First-principles data

a-InGaZnO (In:Ga:Zn = 1:2:1), Zn atom (with a share of the trapped electrons; neighbours O at 1.97, 2.05 and 2.08 Å; nearest metal Ga at 2.48 Å; 2.02 Å from the defect) at an O vacancy (charge 0; the missing O was bonded to 2 Ga and 2 Zn; nearest metals Ga at 1.3 Å, Zn at 1.8 Å, Zn at 2.0 Å, Ga at 2.4 Å and Ga at 3.2 Å) by HSE06 on r²SCAN geometries (remark: such values missed their lab check; a learned potential made the glass; includes a lasting rearrangement of the glass) => ⁶⁷Zn C_Q -17.6 MHz, asymmetry parameter of the nuclear quadrupole interaction 0.78
a-SiO₂ on a-InGaZnO₄ (model 2), In atom (bonded to 4 O at 2.03 to 2.17 Å; 3.5 Å from the defect's centre; 1.0 Å into the amorphous InGaZnO4 from the interface) at an O vacancy with 2 N in place of 2 O beside it (charge +6; 4.0 Å into the amorphous InGaZnO4 from the interface) in a stack by HSE (remark: one small model of the interface; includes a wider rearrangement of the stack; an unsure alignment; atoms move off their sites; the defect has rebonded away from its first site) => IAO-derived net atomic charge q(In) in the ground state 1.33 e
indium arsenide [No. 216], compressive loading in the [110] direction, uniaxial stress state by r²SCAN (remark: past the first instability in r2SCAN) => smallest eigenvalue ρv² of the acoustic tensor under 14% compressive strain -2.0 GPa, smallest eigenvalue ρv² of the acoustic tensor under 16% compressive strain -5.4 GPa, smallest eigenvalue ρv² of the acoustic tensor under 18% compressive strain -7.4 GPa
BN [F-43m], K on B's site by HSE => nearest-neighbor K-N distance (charge state -1) 1.93 angstrom, displacement of K from the lattice site in charge state -1 0.30 angstrom, nearest-neighbor K-N distance (charge state -2) 2.01 angstrom, displacement of K from the lattice site in charge state -2 0.02 angstrom
reaction of Ti(OH)I₃ with H₂O to form Ti(OH)₂I₂ and HI in the gas phase by transition-state theory with Eckart tunneling on ωB97M-V//ωB97X-D3(BJ) (remark: this method missed its lab check on rates; a structure keeps a stray imaginary mode) => log10 per-collision reaction probability (HPL, 100 °C) -8.5, log10 per-collision reaction probability (HPL, 200 °C) -7.7, log10 per-collision reaction probability (HPL, 300 °C) -7.0, log10 per-collision reaction probability (HPL, 400 °C) -6.6
splitting of surface-bound HI into hydrogen and iodine adatoms on the (0001) face of ruthenium precovered with 6.9 chlorine atoms per square nanometer, supercell area of 1.02 nm² by RPBE//rev-vdW-DF2 (remark: the reactant is unbound in this method, so this means little) => ETS − EIS, with the adsorbed reactant as initial state 0.25 eV
CH₃OH adsorbed on the Al/Cu-terminated (101) surface of θ-CuAl₂ by optB88-vdW//rev-vdW-DF2 (remark: the same calculation in rev-vdW-DF2 missed its lab check on binding energies) => harmonic-oscillator adsorption free energy at 10 Pa, 200 °C 0.43 eV, harmonic-oscillator adsorption free energy at 10 Pa, 300 °C 0.66 eV, harmonic-oscillator adsorption free energy at 10 Pa, 400 °C 0.90 eV
hydroxylated (101) surface of α-cristobalite SiO₂, 4.9 OH nm⁻², all single silanols, reaction Hf-O-H* + ZrCl4 → Hf-O-ZrCl3* + HCl (next cycle's ligand exchange; following O-H* + HfCl4 → O-HfCl3* + HCl and then O-HfCl3* + H2O → O-HfCl2(OH)* + HCl and then O-HfCl2(OH)* + H2O → O-HfCl(OH)2* + HCl and then O-HfCl(OH)2* + H2O → O-Hf(OH)3* + HCl; the grafted Hf is bonded to one O and one OH of the surface), 1.63 nm² supercell by transition-state theory on rev-vdW-DF2//r²SCAN+rVV10 (remark: r2SCAN+rVV10 missed its lab check on barriers; a lower path may exist; the products lie above the transition state) => base-10 logarithm of the rate constant (s⁻¹) at 100 °C, with the adsorbed state as the initial state -0.2, base-10 logarithm of the rate constant (s⁻¹) at 200 °C, with the adsorbed state as the initial state 2.5, base-10 logarithm of the rate constant (s⁻¹) at 300 °C, with the adsorbed state as the initial state 4.3, base-10 logarithm of the rate constant (s⁻¹) at 400 °C, with the adsorbed state as the initial state 5.6